Computed values

Calculations on a (10-10) film of CrPdP (about 11 Å thick) with PBEsol+DMFT yield a largest lasting moment of a d shell in the paramagnet of 3.995 μB and a largest instantaneous moment of a d shell of 4.135 μB.
Calculations on Hf4NbN5 (space group I4/m) with PBEsol+DMFT yield a largest lasting moment of a d shell in the paramagnet of 0.111 μB and a largest instantaneous moment of a d shell of 1.600 μB.
With PBEsol+DMFT, we obtain for rhombohedral intermetallic SrNiCu2 (space group R-3m) a largest lasting moment of a d shell in the paramagnet of 0.105 μB, a largest instantaneous moment of a d shell of 0.928 μB and a mass enhancement of the quasiparticles of 1.269.
With PBEsol+DMFT, we obtain for the tetragonal intermetallic NbNi2Al (110) surface (space group P4/mmm) (t_film = 13.7 Å) a largest lasting moment of a d shell in the paramagnet of 0.199 μB, a largest instantaneous moment of a d shell of 1.794 μB and a mass enhancement of the quasiparticles of 1.256.
Calculations on tetragonal yttrium manganese germanide YMn2Ge2 (space group I4/mmm) with PBEsol+DMFT yield a largest lasting moment of a d shell in the paramagnet of 3.134 μB and a largest instantaneous moment of a d shell of 3.390 μB.
With PBEsol+DMFT, we obtain for a neutral vacancy on the gallium sublattice in tetragonal intermetallic MnCoGa2 (space group P4/mmm) (supercell of 32 atoms) a largest lasting moment of a d shell in the paramagnet of 2.684 μB and a largest instantaneous moment of a d shell of 3.055 μB.
With PBEsol+DMFT, we obtain for the tetragonal intermetallic NiFe (101) surface (space group I41/amd) (t_film = 12.5 Å) a largest lasting moment of a d shell in the paramagnet of 2.680 μB and a largest instantaneous moment of a d shell of 2.847 μB.
Calculations on C15 TiCr2 with PBEsol+DMFT yield a largest lasting moment of a d shell in the paramagnet of 0.098 μB and a largest instantaneous moment of a d shell of 1.993 μB.
Calculations on gold incorporated on the manganese sublattice in tetragonal potassium manganese fluoride KMnF3 (space group I4/mcm) (1 of 8 replaced) with PBEsol+DMFT yield a largest lasting moment of a d shell in the paramagnet of 4.913 μB and a largest instantaneous moment of a d shell of 4.922 μB.
Calculations on molybdenum incorporated on the tungsten sublattice (next to 8 Al and 4 Co) in tetragonal intermetallic W4CoCuAl10 (space group P4/mmm) (doped with 25% molybdenum) with PBEsol+DMFT yield a largest lasting moment of a d shell in the paramagnet of 1.242 μB and a largest instantaneous moment of a d shell of 1.706 μB.
With PBEsol+DMFT, we obtain for C substituting for N in Mn3N2 (space group P4/mmm) (1 in 16) a largest lasting moment of a d shell in the paramagnet of 4.173 μB and a largest instantaneous moment of a d shell of 4.282 μB.
With PBEsol+DMFT, we obtain for barium incorporated on the potassium sublattice in cubic potassium scandium ruthenium oxide K2ScRuO6 (space group Fm-3m) (1 of 8 replaced) a largest lasting moment of a d shell in the paramagnet of 0.481 μB and a largest instantaneous moment of a d shell of 1.761 μB.